Calculated properties

rhombohedral lanthanum ferrite (#167), -3% uniaxial deformation along [0001] | r²SCAN-L | magnetic moment per atom 0.78 μ_B/atom; vs experiment: unstrained LaFeO3 (orthorhombic perovskite, Pnma): saturation moment per atom 0.0088 μB (single crystal, in a saturating field, weak ferromagnetic moment of canted antiferromagnet)
Co-Al compound CoAl3 (#63) | r2SCAN | mean density of states in a window of roughly ±0.2 eV centred on E_F 0.423 states/eV per atom
BaLaNi2P2 (barium lanthanum nickel phosphide) (#164) | PBEsol | formation energy from the elements -1.03 eV atom⁻¹
chi-WCo3, biaxially strained by -3% in the (0001) plane, cell otherwise fixed | PBEsol | magnetic moment per atom 0.13 μ_B/atom
W-Mo-Sn compound WMoSn (#139) | r2SCAN | mean density of states in a window of roughly ±0.2 eV centred on E_F 0.296 states/eV per atom
InAl3As2Sb2 (#160) | PET-OMAD-S (machine-learned potential) (remark: without LO-TO splitting) | highest-frequency Γ mode without LO–TO splitting 348 cm⁻¹
TiPdGe (titanium palladium germanide) (#216) | AM05 | ε(0) 26.3
Eu2PdCuP2 (P-6m2) | PBEsol (remark: without LO-TO splitting) | highest-frequency Γ mode without LO–TO splitting 336 cm⁻¹
B4P2AsSb (#38) | PET-OMat-S (machine-learned potential) | lowest zone-centre optic mode frequency (negative when imaginary) 116.3 cm⁻¹ | average κ_L at room temperature 169.8 W/m-K | mean κ_lat of the monoisotopic crystal at room temperature 196.2 W/m-K
Na2YSbTe4 (#10) | LDA | formation energy from the elements -0.91 eV atom⁻¹
open-framework silicon (Si24) (#63) | GW (G0W0 from r²SCAN) | theoretical band gap 1.05 eV; vs experiment: band gap 1.35 eV (Si24, quasi-direct)
HfZrCuZn (P4mm) | LDA | theoretical band gap 0.00 eV
PbGe2 (lead germanide) (#44) | HSE06 | formation energy from the elements 0.21 eV atom⁻¹
Al-La-Sn compound AlLaSn (#129) | PBEsol | VRH Poisson's ratio 0.360 | longitudinal wave velocity of the polycrystalline aggregate 3.757 km/s | transverse sound velocity v_t of the polycrystalline aggregate 1.759 km/s | θ_D^el 199.1 K
P2SSe2 (#12) | PET-OMAD-S+D3(BJ) (machine-learned potential) (remark: doubtful: it relaxed to a cell whose proportions differ from the given one's by over 8%) | formation energy from the elements -0.10 eV atom⁻¹
HfZrNb2Ge2 (hafnium zirconium niobium germanide) (#107) | PET-MAD-S 1.6 (machine-learned potential) | modulus of rigidity (Hill average) 43.96 GPa | VRH-averaged elastic modulus E 118.8 GPa | C11 163.3 GPa | C12 156.0 GPa | C13 70.84 GPa | C33 280.4 GPa
ordered AgIn0.5Ga0.5 (#123) | PBEsol | lowest zone-centre optic mode frequency (negative when imaginary) 38.73 cm⁻¹
BiPS2I2 (#6) | r²SCAN+D3(BJ) | average distance from the S site to its first coordination shell 2.411 Å
HfSiGe2O8 (P2/m) | r2SCAN | formation energy from the elements -2.47 eV atom⁻¹
orthorhombic bismuth sulfide, -2.4% uniaxial deformation along [001] | r²SCAN+D3(BJ) | first-shell Bi bond distance (max.) 3.416 Å | mean lateral strain ε_lat 0.672 %
Hf-Zr-Nb-Mo compound Hf2ZrNb6Mo3 (#65) | PBEsol | volumetric mass density 10.03 g/cm3 | average nearest-neighbor distance 2.800 Å | c-axis lattice parameter 6.870 Å | mean nearest-neighbour (NN) distance of hafnium for a coordination number of 14 3.102 Å | mean nearest-neighbour (NN) distance of zirconium for a coordination number of 14 3.109 Å
Pd-Pt-Bi compound PdPt2Bi2 (#166), (0001) biaxial strain, ε = -2% | PBEsol | average volume per atom 20.6 A^3/atom
Cs2Li4Br5Cl (#121) | HISS+SOC | K_0 19 GPa
B3PAsSb (#8), -0.8% uniaxial deformation along [100] | PET-OMAD-S (machine-learned potential) | average κ_L at room temperature 142.6 W/m-K | mean κ_lat of the monoisotopic crystal at room temperature 159.5 W/m-K
InGaS2Te (#9) | r2SCAN | one-third of the trace of the high-frequency dielectric tensor 5.639 | orientationally averaged refractive index in the long-wavelength limit 2.375
OsSi2 (P4/mmm) | PBEsol | average volume per atom 14.5 A^3/atom
NbMoSeTe3 (P3m1), -3% biaxial strain in the (0001) plane | rVV10 | lowest zone-centre optic mode frequency (negative when imaginary) 21.80 cm⁻¹
Na2HfSO6 (#148) | r2SCAN | formation energy from the elements -2.04 eV atom⁻¹
CuSnTe2 (copper tin telluride) (#166) | HSE06 | mean density of states in a window of roughly ±0.2 eV centred on E_F 0.232 states/eV per atom | average Fermi velocity 9.829 10⁵ m/s
Pb3O4 (P21/c), on the lattice of Sn3O4 | r²SCAN+rVV10 | theoretical band gap 2.46 eV; vs experiment: unstrained Pb3O4 (red lead, P42/mbc): band gap 2.25 eV
BaHg2 (Imma) | PBEsol (remark: without LO-TO splitting) | highest-frequency Γ mode without LO–TO splitting 101 cm⁻¹
ZrTaNb2N4 (P4mm) | r2SCAN | mean density of states in a window of roughly ±0.2 eV centred on E_F 0.415 states/eV per atom